First-principles data

HSE06 hybrid DFT gives an O vacancy near the interface of orthorhombic HfO2(100) on amorphous SiO2 (5.0 Å into the amorphous SiO2 from interface 1, total charge +1, reaction: Si-H-Si → Si-Si + H on a nearby anion) (remark: one path at one site in one model; the end differs between HSE06 and r2SCAN; not checked against measurements) a back-reaction barrier, Eb,rev of 0.55 eV and a reaction energy of 0.92 eV.
r2SCAN+rVV10 predicts that an As dangling bond (backed by two Ga and one As) near the interface of Al2O3 on As-terminated GaAs(001) (1.6 Å into the GaAs from interface 2, the lower As-terminated (001) face of GaAs against Al2O3, total charge 0, reaction: As-H + H′2 → As-H′ + HH′) (remark: one path at one site in one model; an end point may not be fully relaxed; more than one step, with one saddle converged; the path dips below its end; not checked against measurements) has a back-reaction barrier, Eb,rev of 0.67 eV.
r2SCAN+rVV10 predicts that the reaction Zr(NMe2)4 → Zr(NMe2)3* + NMe2* (dissociative adsorption) on bare monoclinic ZrO2(-111) (1.33 nm² cell) (remark: this method missed its lab check on barriers; a higher saddle may lie on the way; a lower path may exist; other bonds change too; the saddle covers only a later part of the step; the saddle covers only part of the step) has an energy barrier in the reverse direction of 0.31 eV.
ωB97M-V//r2SCAN+rVV10 predicts that the etch step *ZnF2 + *O + HF(g) + H2O(g) → *ZnF2-F + *O-H + H2O(g), where F is shared with Zn and Zn (HF splitting its H-F bond over ZnF2 and O, with H2O as the proton's relay) on fluorinated wurtzite ZnO(0001), with 5.6 bridging F per nm² (1.08 nm² supercell) (remark: not checked against measurements; a higher saddle may lie on the way; other bonds change too; the barrier may be largely the molecule's release from another site; the polar slab has an unscreened field; the product isn't quite the equation's) has an ETS − E_products(ads) of 1.21 eV.